Computed values

Formula  Case  Method  Remark  Bond dissociation energy at 0 K [eV]
cleavage of the AlCl(SH)–Cl bond in gas-phase AlCl₂(SH)  -  ωB97M-V//ωB97X-D3(BJ)  not checked against measurements  5.04
the gas-phase dissociation ZrF4(PMe3) → ZrF4 + PMe3  -  ωB97M-V//ωB97X-D3(BJ)  not checked against measurements  0.83
FeBr(CO) + Br channel of gas-phase FeBr$_{2}$(CO) dissociation  -  B2GP-PLYP-D3(BJ)//ωB97X-D3(BJ)  not checked against measurements  2.68
gas-phase dissociation Rh(chd) → Rh + chd  chd: 1,3-cyclohexadiene  ωB97M-V//ωB97X-D3(BJ)  not checked against measurements; a ground state's spin is unsure; an atom's spin-orbit lowering may be too small  1.99
gas-phase dissociation tBuSH → tBu + SH  parent molecule: tert-butanethiol  r²SCAN-D4//ωB97X-D3(BJ)  not checked against measurements  2.74
the gas-phase dissociation AlCl(OSiMe3) → AlCl + OSiMe3  -  ωB97M-V//ωB97X-D3(BJ)  not checked against measurements  3.47
the gas-phase dissociation BH2(OiPr) → BH(OiPr) + H  -  ωB97M-V//ωB97X-D3(BJ)  not checked against measurements  4.46
gas-phase dissociation GaMe2(CH2tBu) → GaMe2 + CH2tBu  -  r²SCAN-D4//ωB97X-D3(BJ)  not checked against measurements  2.85
the gas-phase dissociation ReO(NH2) → Re(NH2) + O  -  B2GP-PLYP-D3(BJ)//ωB97X-D3(BJ)  not checked against measurements  6.96
AsH(SH) + H channel of gas-phase AsH$_{2}$(SH) dissociation  -  ωB97M-V//ωB97X-D3(BJ)  not checked against measurements  2.86
gas-phase dissociation Li(dmae) → Li + dmae  dmae: 2-dimethylaminoethoxo  ωB97M-V//ωB97X-D3(BJ)  not checked against measurements  4.26
gas-phase dissociation SiEt(OMe)3 → Si(OMe)3 + C2H5  -  PBE0-D3(BJ)//ωB97X-D3(BJ)  not checked against measurements  3.78